crystal & space group & functional & density of states at the Fermi level [states/eV per atom] & mean Fermi velocity [10⁵ m/s] \\
\hline
VGeSi & I4mm & DFT-PBEsol & 0.428 & 4.919 \\